When Nb2Si3C5 (space group #119) is calculated with rMS-RPBEl (remark: doubtful: it includes the strain energy of another functional's geometry), the formation enthalpy is 0.02 eV atom⁻¹.
We ran r²SCAN on SrHg2InBi (space group #12) (+2% biaxial strain in the (010) plane, other dimensions held) and found that its computed E_gap is 0.00 eV.
When La2CrRu3P4 (space group P-4m2) is calculated with optB88-vdW, the computed E_gap is 0.00 eV.
When Hg2Cd3Se4Te (space group Imm2) is calculated with MACE-MPA-0 (machine-learned potential), the softest optical mode frequency at q = 0 (negative if unstable) is 20.11 1/cm.
When MgSc2Ir (space group #123) (-0.5% biaxial strain in the (110) plane) is calculated with r²SCAN, the lattice parameter along the a axis is 3.139 Å, the c lattice constant is 8.265 Å, the ρ_calc is 6.248 g/cc, the average nearest-neighbour interatomic distance is 2.857 Å, the shortest bond length from Ir to its first coordination sphere is 2.763 Å and the maximum first-shell Ir–neighbour separation r_max is 2.782 Å.
We ran PBEsol+DMFT on CoNi3Se4 (space group #215) (-1.5% biaxial strain in the (110) plane) and found that its maximum long-time d-shell magnetic moment in the paramagnetic phase is 0.500 μB, its largest equal-time local magnetic moment of any d shell is 1.572 μB and its quasiparticle mass renormalization is 1.486.
When Mn4CoIr7 (space group #5) is calculated with MACE-MPA-0 (machine-learned potential) (remark: not the ground state), the K_0 is 234 GPa.
We ran BLYP on Ca2Pt2Al (space group Immm) (+0.75% uniaxial strain along [001]) and found that its DOS near E_F (about ±0.2 eV) is 0.431 states/eV per atom, its strain energy E_s is 0.395 meV atom⁻¹ and its uniaxial tensile stress (negative in compression) is 0.607 GPa.
We ran PBEsol on Co3Pd (space group #187) and found that its ρ_calc is 10.13 g/cc, its average nearest-neighbour interatomic distance is 2.454 Å, its lattice parameter along the a axis is 2.566 Å, its c lattice constant is 8.142 Å and its Pd-site bond length averaged over the 12 nearest neighbours is 2.593 Å.
When Mg3TeSe2 (space group #71) is calculated with HSE06, the lattice parameter along the a axis is 3.964 Å, the b-axis lattice constant is 5.637 Å, the c lattice constant is 11.93 Å, the ρ_calc is 4.466 g/cc, the average nearest-neighbour interatomic distance is 2.732 Å and the shortest bond length from Se to its first coordination sphere is 2.693 Å.
When HfNi7 (space group #187) is calculated with PET-OMat-S (machine-learned potential), the average volume per atom is 11.8 Å³/atom.
When Cs3AgH4 (space group #44) is calculated with r²SCAN (remark: doubtful), the hole effective mass (harmonic mean over directions) is 1.232 mₑ.
We ran DD-RSH-CAM on NbOBr3 (space group #39) and found that its computed direct gap E_g,dir is 4.086 eV.
When AlSCl (space group R3m) (+1.6% uniaxial strain along [11-20]) is calculated with HSE06+D3, the computed E_gap is 4.72 eV.
When CoPd5 (space group #155) (-3% biaxial strain in the (0001) plane) is calculated with PBEsol+DMFT, the maximum long-time d-shell magnetic moment in the paramagnetic phase is 1.879 μB, the largest equal-time local magnetic moment of any d shell is 2.018 μB and the quasiparticle mass renormalization is 2.350.
We ran r2SCAN+D3(BJ) on Ag3Cd2AsO6 (space group C2/m) and found that its formation enthalpy is -0.93 eV atom⁻¹.
We ran LDA on GaCoF6 (space group R-3) (at 7.5 GPa) and found that its DOS near E_F (about ±0.2 eV) is 0.875 states/eV per atom, its spin polarization around the Fermi energy is -99.67 % and its max. atomic spin moment m_s is 3.029 μB.
We ran SevenNet-0+D3(BJ) (machine-learned potential) on C7H7IO4 (space group #2) (remark: doubtful: it relaxed to a cell whose proportions differ from the given one's by over 8%) and found that its K_0 is 9 GPa.
When NpNi2 (space group #166) is calculated with r²SCAN, the formation enthalpy is -0.26 eV atom⁻¹.
We ran r2SCAN+SOC on LaSr3Pd (space group I4mm) and found that its average volume per atom is 44.4 Å³/atom.
When Ca2AuO2Cl (space group #166) is calculated with rSCAN, the electron effective mass m* is 0.58 mₑ.
We ran PBEsol on Hf3PdNi2 (space group #123) (remark: without LO-TO splitting) and found that its top zone-centre optical mode is 150 1/cm.
We ran GW (G₀W₀@HSE06) on La2Y2O4I3Br (space group #107) and found that its computed direct gap E_g,dir is 5.674 eV.
When Cd2SnSe3S (space group #8) (Cm order with 67% unlike pairs) is calculated with HSE06, the ρ_calc is 4.912 g/cc and the average nearest-neighbour interatomic distance is 2.506 Å.